At the transition-state theory on HSE06-D3(BJ)//r2SCAN+rVV10 level, the reaction O-[C3H9Si]* + Ru(acac)3 → O-Ru(acac)2* + [C3H9Si]acac (Ru(acac)3 = tris(acetylacetonato)ruthenium) at a full inhibitor layer of (dimethylamino)trimethylsilane (bound by SiMe3(NMe2) + H* → SiC3H9* + C2H7N; 2.8 per nm²), less one molecule per cell, on amorphous SiO2 with 4.1 OH per nm² (1.45 nm² cell, gas at 10 Pa) (remark: not checked against measurements; a higher saddle may lie on the way; crowded by its periodic images; one patch of a glass that a learned potential made; the slab has a lower form; with estimated vibrations) shows a log k (base 10, k in s⁻¹) for the surface reaction from the adsorbed state at 250 °C of -25.8.